Task: estimate the r²SCAN result for GdEr4Al15 (R-3m).
Answer: largest spin moment within a sphere without the 4f moments of Er 7.13 μB